Calculated properties

r2SCAN+rVV10 predicts that Ni5SiTe2 (space group I4/mmm) has an energy above competing phases of -16 meV/atom and a states at Fermi level of 0.50 per eV per atom. derived from HSE06 and from r2SCAN's bands fitted to HSE06's (with spin-orbit coupling) gives GaPON2 (space group P2_1) (temperature: 300, bands: hse06, carriers: electrons, doping: 19) a calculated band gap with spin-orbit coupling of 5.65 eV. HSE06, on the structure from r2SCAN+U, of the electrons alone, at long wavelengths predicts that LaGdCuTiO6 (space group P2_1) has a refractive index of 2.225 and a birefringence of 0.066. r2SCAN meta-GGA predicts that Ni2IrSn4 (space group R-3m) has an energy of formation of -0.19 eV/atom. a fit to the RPA's screening (on r2SCAN's bands) predicts that ordered CuInSe1.5S0.5 (space group C2) has an inverse range of the screening of 1.19 Å⁻¹. r2SCAN meta-GGA gives Bi6IrO12(21-31) surface (space group R-3) (remark: perhaps lowered by a distortion) a surface energy of 0.43 J/m2. phonons alone in r2SCAN, at 300 K predicts that ScTi2B6 (space group R-3m) (spin-orbit: if heavy) has a phonon-limited resistivity at 300 K of 7.15 μΩ cm and a mean free path of electrons at 300 K in r2SCAN, with any correction for spin-orbit coupling of 19.0 nm. r2SCAN meta-GGA gives Pd3SnO8 (space group P2/m) (temperature: 300) a mean lattice thermal conductivity with one isotope of each element at 300 K by the Boltzmann equation in r2SCAN of 57.65 W/(m K), a share of the heat-carrying phonons' scattering that is by four-phonon collisions at 300 K by the Boltzmann equation in r2SCAN of 5.1 % and a free path beyond which half of the heat is carried at 300 K by the Boltzmann equation in r2SCAN of 94.8 nm. r2SCAN+rVV10 predicts that NaLuMg2Cd4Te8 (space group P-3m1) has a net moment of 0.00 μB/atom. r2SCAN meta-GGA predicts that Y3InC2 (space group Pmmn) has a bulk modulus of 64 GPa. r2SCAN+rVV10 predicts that CaPt3S4 (space group Pm-3n) has a volume of 18.0 Å³/atom. r2SCAN meta-GGA gives MoTc4Si3(001) surface (space group Cmcm) a surface energy of 2.08 J/m2. r2SCAN meta-GGA predicts that TlLaO3 (space group Pnma) has an energy of formation of -2.23 eV/atom. r2SCAN+U, with HSE06's ε∞ gives CaCoTi2O6 (space group R3) a highest vibration at Γ, with the longitudinal shift of 810 cm⁻¹ and a largest principal refractive index of 2.27. r2SCAN meta-GGA predicts that TaMo8Fe(111) surface (space group P4/m) has a work function of 4.19 eV. r2SCAN+rVV10 gives LaSnS (space group P4/nmm) a mean ε2 of the transitions between bands from 800 to 2500 nm of 5.6, a mean absorption of a small sphere in water from 700 to 1350 nm of 5.8 μm² per μm³ and a mean absorption of a small sphere in water from 400 to 700 nm of 23.1 μm² per μm³. HSE06 hybrid DFT gives Ag6Ge4Si6P12S (space group I-43m) a calculated band gap of 1.45 eV. Boltzmann equation in r2SCAN predicts that Tl6TeO12 (space group R-3) (temperature: 300) (remark: without scattering by electrons) has a mean lattice thermal conductivity in r2SCAN at 300 K of 2.88 W/(m K), a lattice thermal conductivity in its worst direction at 300 K by the Boltzmann equation in r2SCAN of 2.80 W/(m K) and a ratio of the best direction's lattice thermal conductivity to the worst's at 300 K by the Boltzmann equation in r2SCAN of 1.04. r2SCAN+rVV10 gives LiC6 (space group P6/mmm) a density of 2.26 g/cm³, an energy above competing phases of 0 meV/atom, a cohesive energy of 6.87 eV/atom and a states at Fermi level of 0.15 per eV per atom. r2SCAN meta-GGA predicts that Os2Ir3Ga2Al7 (space group P-4n2) has a bulk modulus of 189 GPa. r2SCAN+rVV10 predicts that ordered BeSe0.8S0.2 (space group I-4) has a bulk modulus of 85 GPa. r2SCAN meta-GGA predicts that Lu3Sc4MgIr8 (space group Pm-3m) has a calculated band gap of 0.00 eV. DFT (PBEsol) gives LiGa2 (space group P6_3/mmc) (compare: mixture) a volume in PBEsol of 16.66 Å³ per atom and a formation energy in PBEsol of -0.253 eV per atom. r2SCAN+rVV10 gives AgP2 (space group P2_1/c) (temperature: 300) a lattice thermal conductivity in its best direction at 300 K by the Boltzmann equation in r2SCAN of 1.54 W/(m K), a mean lattice thermal conductivity with one isotope of each element at 300 K by the Boltzmann equation in r2SCAN of 1.14 W/(m K), a share of the heat-carrying phonons' scattering that is by four-phonon collisions at 300 K by the Boltzmann equation in r2SCAN of 15.0 %, a free path beyond which half of the heat is carried at 300 K by the Boltzmann equation in r2SCAN of 12.5 nm, a lattice thermal conductivity along a at 300 K by the Boltzmann equation in r2SCAN of 0.79 W/(m K) and a lattice thermal conductivity along b at 300 K by the Boltzmann equation in r2SCAN of 1.15 W/(m K).